Calculated properties

NiSb2 (Pnnm), (010) surface, 6.4 Å film by r²SCAN (remark: doubtful: it includes the strain energy of another functional's geometry) → surface energy 0.91 J/m²
BiSbSeTe2 (R3m) by HSEsol → calculated smallest direct gap 0.430 eV
Sc3Al2N5 (C2/m), point defect Y_Sc (site 2 of 2), 1/9 substitution by SCAN (remark: doubtful: it includes the strain energy of another functional's geometry) → substitution energy 1.28 eV
TaMn2Al(110) (Fm-3m), 8.4 Å thick layer by PBE → net moment 0.81 μB per atom
CrB-type NiB by PBE (remark: doubtful: it includes the strain energy of another functional's geometry) → energy of formation -0.24 eV per atom [lab value: formation enthalpy -46.4 kJ/mol (orthorhombic, 298 K)]
Cd2P3I (C2/c) by PBE → energy of formation -0.27 eV per atom
La4BiSb (I4mm) by PBE → bulk modulus 49 GPa
MgIn3 (Pm-3m), point defect Li_Mg, 1/8 substitution by PBE → substitution energy -0.43 eV